Computed values

WMo2S4Te2 (Cm), -1% uniaxial strain along [010] by r2SCAN+D3(BJ) => frequency of the lowest Γ-point optical mode (negative values denote imaginary frequencies) 90.74 cm^-1
orthorhombic In₂Al₂As₃Bi (Pmm2, No. 25) by PBEsol => frequency of the lowest Γ-point optical mode (negative values denote imaginary frequencies) 27.60 cm^-1, average lattice thermal conductivity at 300 K 6.501 W/m·K, κl,avg (300 K, no isotope scattering) 6.506 W/m·K
monoclinic Sr₂MgI₆ (C2/m, No. 12) by r2SCAN+rVV10 => frequency of the lowest Γ-point optical mode (negative values denote imaginary frequencies) 15.90 cm^-1
monoclinic Li₂TlInI₄ (P2/m, No. 10) by MACE-MPA-0 (machine-learned potential) => frequency of the lowest Γ-point optical mode (negative values denote imaginary frequencies) 17.42 cm^-1
tetragonal Cs₂SnCl₅I (I4mm, No. 107) by r2SCAN => frequency of the lowest Γ-point optical mode (negative values denote imaginary frequencies) 30.91 cm^-1, average high-frequency dielectric constant 2.928, orientationally averaged refractive index in the long-wavelength limit 1.711
orthorhombic Si₂CN₄ (Aea2, No. 41) by GFN1-xTB (tight binding) => frequency of the lowest Γ-point optical mode (negative values denote imaginary frequencies) 121.5 cm^-1
monoclinic SnHfV₂S₈ (P2/m, No. 10) by rVV10 => frequency of the lowest Γ-point optical mode (negative values denote imaginary frequencies) -119.0 cm^-1
hexagonal LiO (P6̄m2, No. 187), pressure: 8 GPa by PBEsol => frequency of the lowest Γ-point optical mode (negative values denote imaginary frequencies) 252.4 cm^-1, in-plane (⊥ c) lattice thermal conductivity at 300 K 10.59 W/m·K